First-principles data

| Compound | Space group | System | lab value | Theory | Result |
|---|---|---|---|---|---|
| cubic GaNiTa | No. 216 | biaxially strained by +2% in the (001) plane | - | HSE06 | computed smallest direct gap 0.297 eV; energy relative to the unstrained cell 12.36 meV/atom; mean in-plane stress, positive in tension 6.269 GPa |
| monoclinic PbCs$_2$Br$_4$ | No. 12 | - | - | LDA | computed smallest direct gap 2.822 eV |
| monoclinic Ga$_2$S$_2$Se | No. 9 | - | - | HSE06 | computed smallest direct gap 2.848 eV |
| rhombohedral In$_2$Zn$_3$O$_6$ | No. 160 | - | In2Zn3O6 (lamellar, wurtzite-type ZnO slabs interspersed with InO3 lamella, R-3m): band gap 2.6 eV | r²SCAN+D3(BJ)-ATM | computed smallest direct gap 1.087 eV |
| trigonal AgYSeS | No. 156 | (0001)-plane biaxial strain: +1%, cell clamped out of plane | - | r²SCANh | computed smallest direct gap 2.752 eV |
| rhombohedral ZnMgSe$_2$ | No. 166 | (10$\bar{1}$0)-plane biaxial strain: -3.6%, cell clamped out of plane | - | r2SCAN | computed smallest direct gap 1.184 eV |
| Sr6ZrO8 | Fm-3m | at 2 GPa | - | HSE06 | computed smallest direct gap 5.431 eV |
| Rb2TiCl6 | P-3m1 | on the lattice of Cs2TiCl6 | - | r2SCAN | computed smallest direct gap 2.495 eV |
| BiSbS3 | Pmn21 | - | - | HSE06+D3(BJ) | computed smallest direct gap 1.924 eV |
| trigonal AgC2N3 | P3121 | - | - | HISS | computed smallest direct gap 5.259 eV |
| monoclinic Hf$_2$Na$_2$O$_5$ | No. 12 | +1.5% [100] uniaxial strain | - | r²SCAN+D3(BJ) | computed smallest direct gap 4.085 eV |
| trigonal P$_2$Se$_3$ | No. 164 | - | - | rVV10 | computed smallest direct gap 0.242 eV |